Crystal, Case, Method, Remark, Ground-state QTAIM charge of W [e], Atoms-in-molecules (AIM) charge on W with the core vacancy present and its charge counted [e], Peak-to-peak variation of the initial-state tungsten 4f7/2 shift among like atoms [eV]
clean W(110), "surface W atom (bonded to 10 W, and to O of the adsorbate; level with the adsorbate-free surface's top heavy atom; one of 2 alike) beside the adsorbed product of the step OH* → O* + H* (earlier: OH is adsorbed alone), surface coverage 0.88 nm⁻²", r2SCAN on r2SCAN+rVV10 geometries, the product may have lower forms, 0.33, -0.23, 0.21